Relaxed structures from a DFT study of interstitial C near the interface of SiO2 on Si3N4

They can include metastable forms and reference structures, such as a clean host or a free molecule. Learned potentials proposed many of the starting structures, and made any amorphous part.

A periodic cell (H11N81O75Si97), relaxed in r2SCAN:
264
Lattice="11.3 0 0 0 11.3 0 0.0291 0.0511 25.4063" pbc="T T T"
O 6.292 10.172 0.13
O 9.41 5.272 0.227
Si 6.796 8.642 0.252
Si 3.174 9.742 0.309
N 1.75 6.469 0.358
N 10.632 7.804 0.393
O 10.288 10.617 0.398
Si 9.732 3.471 0.476
O 5.004 5.921 0.713
N 4.133 8.373 0.843
N 1.609 9.273 0.846
O 11.259 3.351 0.95
Si 1.026 2.089 1.037
Si 6.105 4.8 1.061
N 3.76 11.166 1.055
Si 3.439 3.786 1.291
Si 5.517 10.984 1.262
N 6.278 1.121 1.542
N 8.491 2.993 1.458
Si 10.067 6.574 1.461
O 2.506 2.487 1.586
N 5.067 3.526 1.674
N 6.577 7.956 1.829
Si 1.58 6.15 1.999
Si 10.397 11.12 1.989
Si 7.852 1.481 2.137
N 11.25 5.574 2.121
N 0.406 1.028 2.197
N 2.732 4.936 2.327
N 7.145 5.262 2.366
Si 5.009 8.47 2.393
N 8.899 0.301 2.469
Si 1.294 9.211 2.565
Si 5.539 2.183 2.685
N 5.204 10.114 2.775
Si 8.032 3.859 2.883
Si 7.351 6.908 2.937
N 9.111 7.053 2.863
N 11.007 9.76 2.857
Si 3.747 11.07 2.853
N 1.53 7.565 3.097
H 10.29 9.113 3.155
N 7.047 2.557 3.428
H 3.454 7.197 3.54
N 2.369 10.238 3.467
N 4.288 1.313 3.592
Si 10.998 4.646 3.553
N 4.381 7.552 3.712
H 9.679 1.237 3.833
Si 0.626 1.745 3.848
N 0.894 3.462 3.783
N 9.507 3.896 3.785
Si 2.403 4.259 3.859
N 10.418 1.378 4.543
Si 9.621 6.707 4.546
N 6.792 7.348 4.564
N 2.408 5.686 4.739
N 11.148 6.045 4.702
Si 1.338 6.943 4.754
N 1.929 1.165 4.878
N 3.443 3.54 5.005
Si 3.51 1.874 5.084
N 8.413 5.542 5.139
Si 1.876 10.738 5.075
H 7.426 2.438 5.219
Si 5.213 7.22 5.169
Si 9.033 4.004 5.491
N 0.327 10.39 5.68
Si 10.279 0.312 5.801
N 9.217 7.795 5.825
Si 7.751 6.84 5.924
N 8.054 2.708 5.988
Si 3.296 4.996 5.973
N 4.851 5.679 6.038
N 1.85 7.709 6.238
N 3.07 10.148 6.207
N 8.918 10.678 6.289
H 10.794 5.07 6.443
H 5.558 10.685 6.391
N 5.059 8.286 6.57
N 4.163 1.532 6.669
N 10.147 4.336 6.706
Si 3.347 8.538 6.811
Si 9.279 9.079 6.899
Si 4.283 11.129 6.944
N 10.74 0.835 7.332
N 2.267 5.167 7.385
Si 5.781 5.266 7.444
N 6.988 6.555 7.41
Si 0.361 10.619 7.382
Si 7.461 2.483 7.568
N 6.051 3.538 7.661
Si 1.824 6.791 7.761
N 7.688 9.159 7.762
Si 7.981 10.894 7.758
N 6.793 0.86 7.926
Si 6.32 8.137 7.868
N 10.752 9.268 7.959
Si 4.663 2.538 8.079
N 1.636 0.19 8.154
N 0.577 3.144 8.289
Si 10.243 3.787 8.28
N 3.163 7.69 8.34
Si 0.535 1.478 8.424
N 8.921 2.702 8.534
Si 1.949 4.053 8.641
N 4.22 10.824 8.678
N 3.256 3.073 8.883
N 4.891 5.534 8.863
N 0.577 6.937 8.963
Si 5.66 0.355 9.234
N 8.874 11.159 9.205
Si 0.229 8.594 9.315
Si 2.603 10.947 9.436
Si 4.292 7.009 9.455
N 5.611 8.138 9.48
Si 9.405 1.453 9.614
N 10.217 4.84 9.632
H 5.257 4.967 9.62
N 5.092 1.843 9.704
N 1.692 9.533 9.881
N 11.092 1.252 9.988
N 1.708 4.815 10.182
H 9.376 4.803 10.19
Si 0.245 5.725 10.229
N 6.458 10.64 10.312
Si 3.57 2.283 10.417
N 2.423 0.973 10.679
Si 8.045 11.166 10.69
N 10.901 8.675 10.91
Si 5.858 9.131 10.855
N 8.437 1.565 11.013
N 3.86 6.485 11.049
H 8.793 7.037 11.073
Si 0.661 0.84 11.384
Si 2.929 5.009 11.364
Si 1.178 9.196 11.48
N 3.693 3.47 11.707
Si 9.975 7.531 11.792
N 11.166 6.239 11.866
O 7.029 8.72 11.943
N 4.455 9.173 11.922
N 8.704 10.725 12.24
Si 3.764 7.629 12.331
N 0.96 10.659 12.297
N 2.035 7.996 12.421
Si 9.092 1.135 12.513
N 10.787 1.566 12.609
O 2.235 5.395 12.799
O 5.653 4.738 12.914
Si 1.154 6.596 12.956
Si 7.434 9.916 13.011
N 6.089 11.047 13.052
Si 4.578 3.53 13.231
N 9.629 8.157 13.349
Si 4.601 10.241 13.325
H 10.191 8.983 13.536
O 5.464 2.24 13.572
O 3.261 11.138 13.555
O 8.079 1.584 13.729
N 4.668 7.034 13.76
Si 1.7 10.731 13.827
Si 6.03 5.952 13.918
O 7.479 6.743 13.923
Si 6.528 1.124 13.977
Si 0.151 1.873 14.124
O 1.319 2.979 14.076
O 0.84 6.862 14.539
Si 8.428 7.941 14.547
O 3.669 3.73 14.606
O 0.874 0.519 14.662
O 1.548 9.403 14.703
N 7.569 9.431 14.664
N 4.837 9.524 14.9
O 10.363 2.317 15.212
O 6.204 5.136 15.325
Si 4.525 7.893 15.254
Si 2.3 3.246 15.352
O 6.376 0.514 15.492
Si 1.544 7.996 15.48
Si 6.273 10.169 15.63
O 3.061 7.589 15.854
O 9.13 7.779 15.994
O 2.449 1.849 16.225
O 1.527 4.333 16.326
O 5.646 7.374 16.338
Si 6.35 5.944 16.716
Si 10.286 2.041 16.797
O 10.511 5.763 16.784
O 0.831 8.218 16.906
O 8.763 1.625 17.064
Si 9.326 6.764 17.234
O 6.125 9.912 17.233
O 0.089 0.96 17.255
Si 0.27 4.667 17.328
O 7.849 6.071 17.328
Si 1.699 0.889 17.359
O 1.971 10.566 17.488
O 10.659 3.37 17.616
O 5.509 5.105 17.773
Si 1.247 9.235 18.115
O 4.702 2.78 18.416
Si 7.992 1.748 18.469
O 6.843 0.67 18.606
O 7.309 3.212 18.626
Si 5.821 10.751 18.587
O 2.266 1.577 18.72
O 9.713 7.449 18.671
O 4.375 0.153 18.765
Si 5.836 3.886 18.766
O 0.799 5.171 18.757
O 11.129 9.656 18.789
Si 3.825 1.632 19.15
O 2.172 8.399 19.186
O 9.109 1.339 19.562
Si 9.996 8.789 19.564
O 8.56 9.507 19.751
O 6.025 9.817 19.9
O 5.776 4.59 20.214
O 3.911 6.566 20.271
Si 0.819 4.988 20.357
Si 2.562 7.47 20.478
O 3.908 2.068 20.707
O 1.892 3.821 20.667
Si 7.362 9.816 20.813
O 1.354 6.439 20.883
O 10.667 4.536 20.989
Si 8.985 0.926 21.121
Si 4.885 5.576 21.133
O 10.569 8.69 21.096
O 7.66 11.31 21.414
Si 3.13 3.226 21.523
O 10.233 11.32 21.586
O 2.889 8.451 21.733
O 8.948 2.394 21.801
O 4.013 4.508 21.999
O 7.231 8.722 21.999
Si 9.995 3.584 22.147
O 5.89 6.437 22.053
Si 10.812 9.922 22.16
O 1.092 10.233 22.369
O 2.575 2.476 22.822
O 11.206 2.787 22.84
Si 6.781 7.464 22.924
Si 2.162 9.18 22.968
O 9.117 4.486 23.167
O 8.132 6.718 23.484
O 10.102 9.48 23.541
Si 1.286 2.968 23.633
O 1.366 4.648 23.734
O 1.232 8.113 23.778
O 3.607 6.559 23.996
O 3.19 9.806 24.062
Si 8.334 5.338 24.272
N 6.003 7.855 24.38
H 9.623 2.835 24.619
Si 2.478 5.506 24.573
O 1.235 1.897 24.855
O 7.007 4.757 25.017
Si 4.629 7.194 25.128
Si 9.865 9.279 25.127
O 3.296 4.236 25.156
O 8.372 8.772 25.337
Si 1.015 7.978 25.372

A periodic cell (CH22N162O150Si194, charge +2), relaxed in HSE06:
529
Lattice="11.3 11.3 0 -11.3 11.3 0 0.0291 0.0511 25.4063" pbc="T T T"
O 6.073 10.19 0.028
O -2.783 17.6 0.058
Si 6.819 8.717 0.162
O -5.027 10.136 0.163
N 1.774 6.477 0.349
Si -4.438 8.626 0.267
Si -8.098 9.7 0.336
Si 3.132 9.679 0.272
O -0.847 10.649 0.306
O 10.578 10.636 0.285
N -0.682 19.212 0.312
O -2.284 5.924 0.359
N -0.608 7.897 0.449
N 1.697 17.747 0.422
Si -1.673 2.263 0.661
Si -1.773 13.785 0.695
O 5.044 5.942 0.769
N 4.149 8.375 0.768
O -0.709 15.099 0.845
O 5.023 17.195 0.813
O -0.227 2.946 0.941
N -7.129 8.335 0.861
N 1.623 9.269 0.878
N 1.655 20.528 0.908
Si 1.144 2.022 1.049
Si 2.106 12.602 1.049
Si -5.176 16.039 1.028
N -7.528 11.123 1.111
N 3.489 11.293 1.078
Si 6.221 16.125 1.091
Si -1.592 17.987 1.06
Si 5.415 11.02 1.203
C -0.588 16.332 1.202
N -2.998 3.105 1.292
Si 3.47 3.822 1.324
Si -5.796 10.894 1.324
N -3.183 14.453 1.304
Si -1.3 6.633 1.427
Si 3.618 15.184 1.369
N 6.234 12.38 1.579
N -4.993 12.296 1.697
O -8.753 13.837 1.665
N -6.219 14.787 1.717
N 6.606 8.043 1.766
Si -0.612 11.242 1.823
N 9.245 12.153 1.77
N -1.913 12.405 1.824
O 2.881 13.79 1.789
N 5.209 14.852 1.753
N -4.675 7.961 1.853
Si 10.627 11.142 1.865
N -0.107 5.515 2.013
Si 1.512 6.13 1.97
Si 7.778 12.9 2.044
N 0.829 12.23 2.13
Si -3.515 12.932 2.127
Si 1.683 17.494 2.079
N 0.675 0.886 2.213
N 0.19 16.567 2.225
N 2.711 4.964 2.326
Si 5.001 8.424 2.307
Si -6.269 8.406 2.413
N 2.825 16.262 2.399
N -4.214 16.604 2.376
N -4.124 5.299 2.45
Si 1.265 9.192 2.587
N 5.092 10.102 2.63
Si 1.287 20.506 2.601
Si -5.788 13.449 2.749
N -2.16 18.347 2.729
Si -3.231 3.888 2.819
N -0.32 9.87 2.816
N -6.11 10.044 2.837
Si 5.558 13.479 2.758
N -0.345 21.064 2.824
N -2.132 7.146 2.915
H -1.068 9.194 2.934
Si -7.557 11.014 2.904
Si -3.313 15.24 2.875
Si -3.948 18.247 2.867
H -1.057 20.346 2.878
Si -3.882 6.943 2.986
Si 3.732 11.035 3.002
N 1.456 7.552 3.083
N 1.476 18.854 3.143
N 7.12 13.811 3.415
Si -0.312 4.618 3.469
H 3.551 7.023 3.468
N -8.934 10.187 3.522
N 2.378 10.151 3.541
N -4.237 13.866 3.469
H 3.722 18.08 3.509
N 4.403 7.531 3.65
N -7.004 12.562 3.639
N 0.883 3.423 3.736
N -6.891 7.481 3.731
N 4.377 12.542 3.69
Si -0.223 15.78 3.724
Si 0.709 1.692 3.829
N -1.792 3.838 3.758
Si 2.386 4.24 3.842
Si 0.814 12.927 3.81
N -1.775 15.094 3.752
N 0.986 14.632 3.886
Si 2.464 15.5 3.893
H -1.565 1.893 4.118
H -1.441 13.196 4.089
N -0.838 1.266 4.427
N -0.754 12.509 4.372
Si -1.657 18.001 4.398
Si -1.631 6.723 4.544
N 6.816 7.394 4.499
N -4.456 7.395 4.604
N -0.147 17.289 4.646
N 2.433 5.675 4.712
N -0.13 5.99 4.651
Si 1.345 6.911 4.738
N 2.401 16.925 4.768
Si 1.36 18.206 4.786
N -9.345 12.437 4.906
N 2.042 12.382 4.902
N 3.431 3.522 4.985
N 3.519 14.812 5.035
N -2.892 16.842 4.979
N -2.854 5.559 5.108
Si 5.242 7.202 5.122
Si -9.408 10.714 5.116
Si -7.784 13.159 5.114
Si -6.031 7.219 5.197
Si 1.916 10.672 5.151
Si 3.577 13.146 5.166
H -3.833 13.712 5.207
H 7.439 13.744 5.212
Si -2.263 4.027 5.476
Si -2.301 15.338 5.484
N 0.344 10.381 5.682
N -2.035 19.072 5.722
N 0.322 21.694 5.659
Si -0.987 11.585 5.752
Si 10.286 11.599 5.767
Si -3.514 18.148 5.83
Si 3.316 4.987 5.949
Si -3.492 6.848 5.941
N -2.011 7.77 5.86
N 4.884 5.654 5.972
N -3.201 13.988 5.968
N 8.074 14.011 5.968
Si 3.34 16.287 6.003
N 4.889 16.974 6.04
N 1.873 7.689 6.214
N -8.22 10.126 6.234
N 8.924 10.666 6.246
N 1.872 18.979 6.247
N 3.104 10.115 6.26
N -2.359 10.675 6.26
H -0.468 5.033 6.399
H -5.741 10.671 6.399
N 5.082 8.25 6.526
H 5.57 10.641 6.45
H -0.728 16.59 6.538
N -6.22 8.282 6.579
N -1.133 4.322 6.676
N -7.122 12.825 6.677
N 4.208 12.807 6.722
N -1.256 15.752 6.732
Si -7.928 8.52 6.827
Si 3.379 8.492 6.805
Si -1.996 20.36 6.828
Si -1.992 9.082 6.899
Si -7.01 11.122 6.962
Si 4.303 11.105 7.008
N -0.569 0.834 7.304
N -0.549 12.159 7.279
N -4.267 17.832 7.315
N 2.295 5.161 7.359
N -4.278 6.55 7.41
Si 0.354 10.638 7.393
N 2.316 16.46 7.398
Si -5.486 16.555 7.387
Si 0.345 21.917 7.372
Si 5.817 16.564 7.453
Si -3.822 13.773 7.558
Si 7.483 13.773 7.56
N -5.224 14.828 7.617
Si 1.844 6.78 7.748
N 7.719 9.126 7.688
N -3.591 9.16 7.73
Si -3.303 10.894 7.741
Si 7.998 10.868 7.739
N 6.077 14.832 7.66
Si 6.357 8.103 7.821
Si 1.857 18.077 7.781
Si -4.952 8.132 7.872
N -4.495 12.158 7.903
N 6.813 12.151 7.92
N -0.543 20.541 7.911
N -0.539 9.284 7.956
N -9.668 11.487 8.118
N 1.637 11.514 8.136
Si -6.614 13.838 8.077
Si 4.694 13.842 8.119
N 0.572 14.477 8.228
N 0.599 3.144 8.254
Si -1.035 3.784 8.257
N 3.19 7.671 8.324
Si -1.064 15.113 8.28
N 3.19 18.98 8.348
Si 0.541 1.479 8.396
Si 0.535 12.807 8.393
N -2.355 2.697 8.503
N -2.362 14.004 8.506
Si 1.968 4.053 8.62
Si 1.959 15.351 8.643
N -7.079 10.829 8.685
N 4.223 10.831 8.723
N 4.944 5.535 8.81
N 0.592 6.943 8.932
N -8.018 14.386 8.87
N 3.263 14.364 8.887
N 4.929 16.829 8.868
N 0.588 18.227 8.944
N 8.902 11.129 9.171
N -2.409 11.162 9.18
Si -5.631 11.656 9.227
Si 5.68 11.66 9.248
Si 0.244 8.594 9.301
Si 0.229 19.887 9.287
Si 4.334 6.995 9.428
N 5.658 8.12 9.433
Si -8.707 10.956 9.417
Si 2.592 10.967 9.438
Si -6.974 7.004 9.462
N -5.657 8.135 9.476
N -1.066 4.847 9.597
Si 9.423 12.731 9.567
Si -1.882 12.754 9.587
N -1.079 16.152 9.633
H -5.992 16.261 9.56
H 5.3 16.273 9.628
N -6.196 13.148 9.688
N 5.104 13.147 9.723
N 1.681 20.837 9.842
N 1.69 9.543 9.852
N -0.199 1.248 9.951
N -0.198 12.578 9.954
N 1.724 4.829 10.147
H -1.897 4.792 10.166
Si 0.259 5.733 10.203
H -1.898 16.086 10.218
N 1.714 16.116 10.173
Si 0.257 17.031 10.227
N -4.819 10.64 10.285
N 6.496 10.621 10.275
Si -7.727 13.586 10.403
Si 3.567 13.583 10.43
N -8.885 12.283 10.641
Si -3.237 11.174 10.675
Si 8.078 11.15 10.665
N 2.409 12.286 10.667
Si 5.898 9.114 10.823
N -0.389 8.668 10.889
Si -5.414 9.135 10.853
N -0.397 19.968 10.878
N 3.891 6.474 11.012
H -2.491 7.023 11.041
N 8.452 12.849 10.956
N -2.85 12.872 10.974
N 3.876 17.782 11.043
H -2.494 18.318 11.045
Si 2.944 5.011 11.335
Si 0.658 0.847 11.358
Si 0.654 12.155 11.365
Si 2.936 16.313 11.361
Si 1.175 20.5 11.449
Si 1.18 9.203 11.456
N -7.624 14.763 11.696
N 3.668 14.765 11.716
N -0.116 6.245 11.836
Si -1.321 7.525 11.773
Si -1.324 18.829 11.771
O -4.23 8.745 11.922
O 7.076 8.73 11.904
N -6.813 9.165 11.91
N 4.498 9.152 11.879
N -0.121 17.55 11.852
N 8.729 10.743 12.222
N -2.58 10.758 12.228
Si -7.527 7.635 12.322
Si 3.783 7.624 12.295
N -10.339 10.666 12.255
N 0.951 10.67 12.259
N 2.058 8.007 12.373
N 2.045 19.31 12.386
Si -2.208 12.471 12.488
Si 9.094 12.46 12.472
N -0.502 1.586 12.571
N -0.5 12.893 12.585
O 2.254 5.415 12.76
O 2.241 16.714 12.784
Si 1.174 6.612 12.922
O -5.696 16.033 12.926
Si 1.166 17.917 12.941
Si -3.845 9.939 13.002
Si 7.457 9.927 12.986
N -5.197 11.06 13.02
N 6.109 11.054 13
O 5.587 16.035 12.953
Si -6.772 14.829 13.247
N -1.691 8.149 13.322
Si -6.671 10.241 13.309
Si 4.635 10.23 13.277
Si 4.52 14.823 13.266
N -1.684 19.46 13.318
H -1.108 8.95 13.539
O -8.022 11.118 13.495
O 3.289 11.115 13.461
H -1.11 20.27 13.525
O 8.046 12.938 13.639
O -3.26 12.951 13.65
O -5.893 13.534 13.578
O 5.409 13.53 13.58
N 4.661 7.048 13.737
N -6.647 7.059 13.761
Si -9.581 10.743 13.778
Si 1.733 10.75 13.769
Si -5.303 5.959 13.93
O -3.856 6.745 13.904
Si -4.784 12.447 13.941
Si 6.519 12.439 13.927
Si -5.286 17.257 13.904
O -3.84 18.047 13.881
Si 0.122 1.88 14.114
Si 0.115 13.174 14.136
O 1.175 3.092 14.187
O 1.123 14.421 14.258
O 0.859 6.892 14.496
Si -2.896 7.935 14.521
O 0.856 18.19 14.517
Si -2.887 19.237 14.513
O 3.594 3.729 14.599
N -3.722 9.445 14.648
N 7.574 9.438 14.635
O -10.354 11.872 14.595
O 0.987 11.89 14.594
O 3.577 15.011 14.614
O 1.546 9.434 14.651
O 1.531 20.729 14.666
N 4.856 9.546 14.863
N -6.439 9.557 14.895
O -1.051 2.135 15.17
Si -6.774 7.933 15.249
Si 4.526 7.921 15.223
O -1.085 13.351 15.18
O -5.098 16.46 15.312
O 6.168 16.465 15.343
Si 2.238 3.297 15.408
Si 1.547 8.035 15.44
O 6.404 11.828 15.439
Si 2.226 14.607 15.445
O -4.891 11.839 15.455
Si 1.545 19.333 15.459
Si -5.003 10.204 15.628
Si 6.286 10.193 15.604
O 3.061 7.64 15.827
O 3.062 18.946 15.842
O -2.204 7.763 15.966
O -2.184 19.065 15.953
O -8.892 13.187 16.243
O -5.658 7.417 16.334
O 5.654 7.412 16.299
O 2.402 13.2 16.282
O 1.531 4.385 16.435
O 1.555 15.7 16.49
Si -4.982 5.979 16.726
Si -4.958 17.281 16.693
Si -1.063 1.988 16.771
O -0.801 5.81 16.827
O 0.807 8.27 16.847
Si -1.085 13.28 16.784
O -0.762 17.141 16.864
O 0.833 19.557 16.881
O 8.741 12.874 17.142
Si -2.015 6.789 17.235
O -5.136 9.998 17.244
O 6.131 9.984 17.216
O -2.565 12.863 17.207
Si -1.998 18.104 17.234
O 0.077 0.963 17.257
O -3.485 6.091 17.337
O 0.068 12.287 17.3
O -3.467 17.398 17.32
Si 0.209 4.674 17.371
Si -9.618 12.208 17.369
Si 1.672 12.222 17.4
O -0.749 14.695 17.433
Si 0.212 15.973 17.401
O -0.717 3.372 17.486
O -9.327 10.589 17.497
O 1.938 10.6 17.493
O -5.831 16.46 17.733
O 5.451 16.461 17.777
Si 1.159 9.285 18.071
Si 1.224 20.564 18.1
O -6.633 14.136 18.383
Si 7.959 13.12 18.521
O 4.645 14.132 18.454
Si -5.472 10.801 18.616
Si 5.819 10.802 18.583
Si -3.344 13.125 18.583
O -4.044 14.584 18.622
O 7.251 14.574 18.576
O -1.669 7.513 18.66
O -0.275 9.719 18.696
O -6.923 11.502 18.741
O 6.832 12.022 18.682
O -9.049 12.894 18.727
Si -5.515 15.253 18.737
O -1.66 18.832 18.657
O -0.205 21.013 18.724
O 4.368 11.495 18.754
O -4.464 12.023 18.751
O 2.24 12.883 18.77
Si 5.786 15.239 18.761
O 0.585 5.085 18.874
O 0.56 16.305 18.933
Si -7.485 12.974 19.121
O 2.001 8.437 19.19
Si 3.802 12.954 19.173
O 2.081 19.698 19.207
Si -1.364 8.857 19.529
Si -1.329 20.168 19.523
O 9.034 12.848 19.688
O -2.778 9.583 19.789
O 8.562 9.614 19.753
O -2.282 12.872 19.771
O -5.299 9.868 19.94
O 6.025 9.872 19.901
O 3.689 6.535 20.089
O 5.744 15.936 20.213
O -5.597 15.997 20.168
O 3.813 17.845 20.247
Si 2.405 7.474 20.434
Si 0.693 4.971 20.473
Si 0.727 16.239 20.527
Si 2.481 18.758 20.484
O 1.789 3.814 20.735
O -7.4 13.435 20.668
O 3.878 13.367 20.739
Si 7.361 9.889 20.811
O 1.818 15.082 20.809
O 1.221 6.454 20.914
Si -3.968 9.861 20.863
O 1.289 17.72 20.921
Si 4.72 5.666 21.001
O -0.723 8.766 21.035
O -0.702 20.07 21.033
Si 4.822 16.902 21.115
Si 8.967 12.321 21.209
O -0.691 4.544 21.256
Si -2.357 12.307 21.278
O -0.637 15.812 21.356
Si 3.101 3.262 21.496
O -3.652 11.334 21.521
O 7.67 11.354 21.474
O -1.082 11.379 21.625
O 10.256 11.404 21.55
Si 3.119 14.518 21.574
O 2.824 8.43 21.699
O 2.843 19.731 21.742
O 3.935 4.587 21.927
O 5.526 6.744 21.87
O -5.545 6.528 22.033
O -4.084 8.729 22.022
O 7.232 8.764 21.974
O 8.945 13.715 22.036
O 3.988 15.818 22.003
Si -0.498 9.963 22.125
O -2.325 13.691 22.136
Si -0.471 21.297 22.09
Si -1.273 3.56 22.437
O 1.082 10.264 22.364
O 1.101 21.556 22.398
Si -1.263 14.855 22.53
Si 6.663 7.456 22.738
O -8.643 13.784 22.817
Si -4.51 7.415 22.884
Si 2.14 9.191 22.93
O 2.647 13.764 22.915
O -0.029 2.695 22.98
O -3.484 17.633 22.954
Si 2.162 20.487 22.982
O -0.041 14.01 23.185
O -3.208 6.525 23.276
O -1.235 20.835 23.439
O -1.184 9.466 23.503
Si 1.389 2.941 23.669
O -1.962 4.354 23.676
O -2.026 15.703 23.709
O 1.431 4.617 23.776
O 1.251 8.144 23.795
Si 1.414 14.25 23.802
O 1.429 15.923 23.846
O 1.257 19.419 23.818
O 3.655 6.549 24.01
O 3.154 9.856 24.048
O -8.107 9.792 24.095
O 3.64 17.851 24.093
Si -3.211 16.682 24.226
N 6.102 7.815 24.335
Si -2.944 5.396 24.417
N -5.192 7.782 24.422
Si 2.525 5.501 24.587
H -1.779 1.856 24.69
Si 2.52 16.808 24.657
H -1.508 13.311 24.774
O 1.482 1.884 24.897
O -4.498 15.948 24.907
O -4.345 4.79 25.012
Si -1.382 20.693 25.022
Si 4.713 7.156 25.099
Si -1.361 9.298 25.092
O 1.523 13.237 25.089
O 3.368 4.255 25.189
Si -6.582 7.158 25.175
O 3.339 15.531 25.243
Si 1.03 7.972 25.376
O -2.873 8.926 25.383
O 8.372 9.183 25.367
Si 1.014 19.289 25.399
